C11H16N6O6 (P-1) by r2SCAN+rVV10 shifted to the HSE06 gap → long-wavelength refractive index 1.72, high-frequency dielectric constant ε_∞ 2.95, index of refraction at 589 nm 1.76, optical anisotropy Δn in the long-wavelength limit 0.397, birefringence at a wavelength of 589 nm 0.442, Abbe coefficient 26